DFT results

gaseous CoO(OH)2⁻ (anion of: dihydroxooxocobalt) was studied in ωB97M-V//ωB97X-D3(BJ), where its multiplicity of the electronic ground state equals 5.
Within optB88-vdW//rev-vdW-DF2, the reaction Mo((CH3)3CN)2Cl2* + O* → Mo(CH3C(CH2)(CH3)N)((CH3)3CN)Cl2* + OH* on Mo(110) (remark: this method puts whole depositions too far uphill) is found to have a ΔrE for separately adsorbed species of 0.56 eV.
Within TASK on r2SCAN geometries, tin-doped P6₃mc GaN with 1.39% substitution on the gallium sublattice (6.1×10²⁰ dopant atoms/cm³) (neutral dopants on a regular lattice, r2SCAN cell of the dopant-free crystal, SOC off) (remark: the same calculation in HSE06 missed its lab check) is found to have a c-axis electron conductivity mass of the pristine host under equivalent rigid-band n-type doping of 0.333 m_0 and a free-carrier optical mass for light polarized perpendicular to c (rigid-band host, equal electron concentration) of 0.379 m_0.
Within r2SCAN on HSE06 geometries, a complex of an In vacancy and N on the O site in InGaZnO4 (P2/m, #10) (Ga and Zn ordered in rows, charge 0, spin 1, on the In site with 6 O at a mean 2.19 Å and the O site with 1 Ga and 3 In at a mean 2.15 Å, about C1 symmetry, nucleus: In with 5 O at 2.09 to 2.26 Å and 1 N at 2.45 Å, 2.45 Å from the atom with the most spin) (remark: the isotropic part lacks core polarization) is found to have an isotropic hyperfine coupling constant a_iso for ¹¹⁵In of 127 MHz and an axial component of the ¹¹⁵In hyperfine tensor, (A∥ − a_iso)/2 of 10.4 MHz.
Within RPBE//r2SCAN+rVV10, the reaction MoO2Cl2 → MoO2Cl* + Cl* on clean (110)-oriented NiAl surface (0.92 nm² surface unit cell) (remark: r2SCAN+rVV10 missed its lab check on barriers; a higher saddle may lie on the way) is found to have an apparent barrier (transition state vs. separated reactants) of -0.70 eV.
Within a collision-limit estimate on PBE0-D3(BJ), the gas-phase reaction SiHMe(OEt)2 → SiHMe(OEt) + OEt (remark: not checked against measurements) is found to have a log10 k∞ (s⁻¹), upper bound, 200 °C of -31.0, a log10 k∞ (s⁻¹), upper bound, 300 °C of -22.0 and a log10 k∞ (s⁻¹), upper bound, 400 °C of -15.7.
Within DFT-r2SCAN, S solute atom at the Σ3 (111) symmetric tilt grain boundary about [1-10] in fcc Ir (A = 0.77 nm² per solute) (remark: not checked against measurements) is found to have an E_seg^FS (substitutional site in bulk Ir → most stable site on either fracture surface, negative = bound) of -5.01 eV.
molecular H2 at an interstitial site in a-In2O3 (void-adjacent site average) was studied in HISS + transition-state theory with r2SCAN prefactors (remark: a learned potential made the glass; not checked against measurements), where its log₁₀(k/s⁻¹) of the lowest-barrier H2 migration hop at 100 °C, q = 0 equals 1.1, its log₁₀(k/s⁻¹) of the lowest-barrier H2 migration hop at 250 °C, q = 0 equals 4.4 and its log₁₀(k/s⁻¹) of the lowest-barrier H2 migration hop at 400 °C, q = 0 equals 6.2.
initially unpassivated ruthenium (0001) surface with fluorine adsorbed to an areal density of 11.9 atoms/nm² (surface unit cell of 0.76 nm²) was studied in RPBE//r2SCAN+rVV10 (remark: r2SCAN+rVV10 missed its lab check on level shifts), where its work function (WF) equals 6.99 eV and its change in surface work function compared with the surface before modification equals 2.19 eV.
Fe on the Si site in 3C-SiC (most stable configuration of each charge state) was studied in DD-r2SCAN (remark: not checked against measurements), where its P_min (q = 0), lowest principal value of the elastic dipole tensor Pij (P > 0 for expansion) equals -0.1 eV, its median of the three elastic dipole tensor eigenvalues for the defect with charge 0 (positive when the crystal tends to expand) equals 7.4 eV and its maximum eigenvalue of the elastic dipole tensor Pij for q = 0 (positive = expansive) equals 7.4 eV.
Within CCSD(T)//ωB97X-D3(BJ), the gas-phase dissociative ionization e⁻ + ZrOCl → ZrO⁺ + Cl + 2 e⁻ (remark: not checked against measurements; some of this molecule's thresholds have a large triples correction) is found to have a 0 K thermochemical threshold energy of 11.62 eV.
Within binary-encounter-Bethe (BEB) theory on Hartree-Fock orbitals with an ωB97M-V threshold, gaseous PdCl2 (name: palladium dichloride) (remark: not checked against measurements; Hartree-Fock's electronic state may differ from DFT's) is found to have a total electron-impact ionization cross section Q_ion(100 eV) of 10.1 Å², a total electron-impact ionization cross section Q_ion(200 eV) of 8.13 Å², a total electron-impact ionization cross section Q_ion(500 eV) of 4.86 Å² and a total electron-impact ionization cross section Q_ion(1000 eV) of 2.98 Å².
Within HSE06 on r2SCAN geometries, an O atom (bonded to 2 In and 2 Zn at 1.96 to 2.16 Å) in In-Ga-Zn oxide (amorphous, 5:1:3 metal atomic ratio) (pristine structure from quench run 2) (remark: such values missed their lab check; a learned potential made the glass) is found to have a ¹⁷O quadrupolar coupling constant C_Q of 2.63 MHz.
a free-standing (101) film of 10 cation layers cut from rutile (P42/mnm) TiO2 (bare) was studied in one-shot HSE06 on r2SCAN+rVV10 orbitals and geometries (remark: not checked against measurements; the k-mesh can miss a band edge), where its ionization energy averaged over both surfaces equals 7.62 eV.
Within RPBE, a single Ru adatom on the Cu_0.75In_0.25 top layer of Cu(100) (remark: the same calculation in r2SCAN+rVV10 missed its lab check on metal adatoms; the adatom is metastable, as it's lower once it enters or rearranges the surface; the added element's arrangement is assumed) is found to have an energy change on adsorbing an isolated atom on the surface (negative if bound) of -3.181 eV.
Al on the Hf site in ordered Hf0.5Zr0.5O2 (Pc, #7) (polar orthorhombic phase, Hf and Zr in alternate (001) planes, charge 0, spin 1/2, about C1 symmetry, nucleus: O with 1 Al at 1.97 Å, 1 Hf at 2.04 Å and 1 Zr at 2.17 Å, 2.46 Å from the atom with the most spin) was studied in r2SCAN on HSE06 geometries (remark: a lower, rearranged state exists; in a test radical the isotropic part was over 25% off the all-electron value), where its isotropic ¹⁷O hyperfine constant A_iso equals -28.0 MHz and its ¹⁷O anisotropic HFCC A_aniso (A∥ = A_iso + 2A_aniso) equals -23.0 MHz.
Within DFT-r2SCAN, interstitial F next to interstitial F in diamond cubic Si (Fd-3m) (charge 0, C2h symmetry, local vibrational mode: the 2nd highest of 2 found about its light atoms, shared by the defect's F and F) (remark: further local modes may be missing) is found to have a mode frequency (harmonic) of 600 cm-1 and an ω_harm (64-site cell, 1 k-point) of 569 cm-1.
an isolated Nb adatom on free-standing graphene containing a Stone-Wales defect was studied in HSE06+rVV10 on r2SCAN+rVV10 geometries (remark: the same calculation in r2SCAN+rVV10 missed its lab check), where its binding strength at the deepest site, measured from the isolated atom (positive if bound) equals 3.01 eV, its ETS (through-sheet penetration, free atom = 0) equals 0.73 eV, its most favourable site energy, adatom on the perfect sheet taken as zero equals -1.81 eV and its transition-state energy for passing through the sheet, relative to an adatom on the pristine sheet equals 1.93 eV.
An N atom (bonded to 2 Si at 1.65 to 1.67 Å with an angle of 120°; 0.0 Å from the defect's centre; 0.8 Å into the amorphous Si3N4 from the interface) at an N dangling bond (backed by two Si) (charge -1; 0.8 Å into the amorphous Si3N4 from the interface) in a stack of Si(111)–Si3N4 interface was studied in DFT-HSE06 (remark: one small model of the interface), where its net charge on N from ground-state IAO population analysis equals -1.17 e.
a parallel-plate capacitor of wurtzite-type Al0.67Sc0.33N(0001) with both Al(111) plates grounded (8 cation planes thick, ordered alloy with zigzag chains of the rarer cation, fcc Al strained to fit the film, abrupt single-domain model, with 1/3 F added for each outermost cation at its top interface, polarized away from the top interface) was studied in TASK on r2SCAN+rVV10 geometries (remark: the same calculation in HSE06 missed its lab check; an electrode reconstructed), where its electron injection barrier at the electrode from which the polarization points away equals 2.15 eV, its n-type SBH (polarization into the interface) equals 1.40 eV, its φBp at the interface where P points from the electrode into the film equals 1.62 eV and its EF − EV at the interface that the polarisation points towards equals 2.37 eV.
the reaction CH3N(CH3)CHC(CH2)O* → CH3N(CH2)CHC(CH2)O* + H* on Ni-terminated δ-Ni2Si(100) (axes b < a < c) was studied in rev-vdW-DF2 (remark: this method missed its lab check), where its activation energy (Ea) relative to the adsorbed reactant state equals 1.01 eV.
Within transition-state theory on ωB97M-V//r2SCAN+rVV10 with a CCSD(T) cluster correction, the reaction O-BCl2* + H2O → O-BCl(OH)* + HCl (co-reactant's ligand exchange; following O-H* + BCl3 → O-BCl2* + HCl; the grafted B is bonded to one O of the surface) on hydroxylated α-cristobalite SiO2(101) with 4.9 single silanols per nm² (surface cell area 1.63 nm²) (remark: r2SCAN+rVV10 missed its lab check on barriers) is found to have a common logarithm of the rate constant in s⁻¹ for the adsorbed reactant to cross the barrier at 300 °C of 7.7 and a common logarithm of the rate constant in s⁻¹ for the adsorbed reactant to cross the barrier at 400 °C of 8.4.
gaseous Ta(NMe2)2 (name: bis(dimethylamido)tantalum) was studied in B2GP-PLYP-D3(BJ)//ωB97X-D3(BJ) (remark: not checked against measurements), where its vertical IP equals 5.78 eV.
Sc-doped antipolar orthorhombic Pbca ZrO2 with 6.25% Sc on the cation sites and 1.56% charge-compensating O vacancies on the O sites (on a (111) polar-phase template at -1% epitaxial strain, in its own energetically favored orientation, one Zr30Sc2O63 quasirandom configuration) was studied in DFT-r2SCAN (remark: not checked against measurements), where its minimum pseudocubic lattice parameter equals 5.028 Å, its intermediate pseudocubic lattice parameter equals 5.100 Å and its longest cell edge in the pseudocubic setting equals 5.242 Å.